{"formula": "Sc3WRe5", "sg": "P63/mcm", "xc": "DFT-r2SCAN", "D_calc [g cm⁻³]": 13.29, "signed distance to the hull of all other phases (positive above) [meV/atom]": -1, "cohesive energy [eV atom⁻¹]": 6.74, "total density of states (TDOS) at EF [per eV per atom]": 0.51}
{"formula": "Cd2Zr3O8", "sg": "C2/m", "xc": "DFT-r2SCAN", "D_calc [g cm⁻³]": 5.64, "signed distance to the hull of all other phases (positive above) [meV/atom]": 107, "cohesive energy [eV atom⁻¹]": 6.10}
{"formula": "Fe2Ti3O9", "sg": "C2/c", "experiment": "Fe2Ti3O9 (kalkowskite): density 4.01 g/cm³ (specific gravity of mineral)", "xc": "DFT-r2SCAN", "D_calc [g cm⁻³]": 4.59, "signed distance to the hull of all other phases (positive above) [meV/atom]": 34, "cohesive energy [eV atom⁻¹]": 6.20}
{"formula": "LiAlSiO4", "sg": "I-4", "experiment": "LiAlSiO4 (α-eucryptite): density 2.67 g/cm³", "xc": "DFT-r2SCAN", "D_calc [g cm⁻³]": 2.60, "signed distance to the hull of all other phases (positive above) [meV/atom]": 48, "cohesive energy [eV atom⁻¹]": 6.01}
{"formula": "Ba4ZnO", "sg": "Cmcm", "xc": "DFT-r2SCAN", "D_calc [g cm⁻³]": 3.87, "signed distance to the hull of all other phases (positive above) [meV/atom]": 48, "cohesive energy [eV atom⁻¹]": 3.03, "total density of states (TDOS) at EF [per eV per atom]": 0.53}
{"formula": "MnSi2", "sg": "Cmce", "experiment": "MnSi2 (phase not stated): density 5.24 g/cm³ (286 K)", "xc": "DFT-r2SCAN", "D_calc [g cm⁻³]": 4.73, "signed distance to the hull of all other phases (positive above) [meV/atom]": 22, "cohesive energy [eV atom⁻¹]": 4.40, "total density of states (TDOS) at EF [per eV per atom]": 0.09}
{"formula": "Mg2FeRu(P2O7)2", "sg": "P-1", "xc": "r²SCAN+rVV10", "D_calc [g cm⁻³]": 3.79, "signed distance to the hull of all other phases (positive above) [meV/atom]": 91, "cohesive energy [eV atom⁻¹]": 5.47}
{"formula": "TeO2", "sg": "P2_12_12_1", "experiment": "TeO2 (P41212): cohesive energy 241.8 kcal/mol; TeO2 (paratellurite, P41212): density 5.9 g/cm³ (single crystal, 293 K)", "xc": "r²SCAN+rVV10", "D_calc [g cm⁻³]": 5.83, "signed distance to the hull of all other phases (positive above) [meV/atom]": -60, "cohesive energy [eV atom⁻¹]": 3.84}
{"formula": "HfAl8C7", "sg": "R-3m", "xc": "DFT-r2SCAN", "D_calc [g cm⁻³]": 4.29, "signed distance to the hull of all other phases (positive above) [meV/atom]": 9, "cohesive energy [eV atom⁻¹]": 5.85}
{"formula": "WNiBe", "sg": "Imma", "xc": "DFT-r2SCAN", "D_calc [g cm⁻³]": 12.54, "signed distance to the hull of all other phases (positive above) [meV/atom]": 79, "cohesive energy [eV atom⁻¹]": 5.70, "total density of states (TDOS) at EF [per eV per atom]": 0.72}
{"formula": "K2W4O13", "sg": "P-3", "xc": "DFT-r2SCAN", "D_calc [g cm⁻³]": 6.16, "signed distance to the hull of all other phases (positive above) [meV/atom]": -7, "cohesive energy [eV atom⁻¹]": 6.08}
{"formula": "SnS", "sg": "R3", "experiment": "SnS (Pnma): cohesive energy 682 kJ/mol (heats of formation); SnS (herzenbergite, Pnma): density 5.16 g/cm³ (measured specific gravity)", "xc": "r²SCAN+rVV10", "D_calc [g cm⁻³]": 4.97, "signed distance to the hull of all other phases (positive above) [meV/atom]": 64, "cohesive energy [eV atom⁻¹]": 3.73}